Calculated properties

At the r2SCAN level, the carbon interstitial in In8AgLa2 (P4/mmm) shows a binding energy Eb of one inserted C atom of -2.18 eV, an effective volume of one added carbon atom of 8.8 Å³ and a M_tot(host cell + one C atom) − M_tot(host cell) of 0.00 μB.
According to r2SCAN, the carbon interstitial in D03 WTa3 has a binding energy Eb of one inserted C atom of 0.72 eV, an effective volume of one added carbon atom of 8.0 Å³ and a M_tot(host cell + one C atom) − M_tot(host cell) of 0.00 μB.
At the r2SCAN level, the carbon interstitial in ε-SnCu3 (Pmmn) shows a binding energy Eb of one inserted C atom of -3.25 eV, an effective volume of one added carbon atom of 16.7 Å³ and a M_tot(host cell + one C atom) − M_tot(host cell) of 0.00 μB.
At the r2SCAN level, the carbon interstitial in Cu4Hf3Si2 (P-62m) shows a binding energy Eb of one inserted C atom of -0.64 eV, an effective volume of one added carbon atom of 7.6 Å³ and a M_tot(host cell + one C atom) − M_tot(host cell) of 0.00 μB.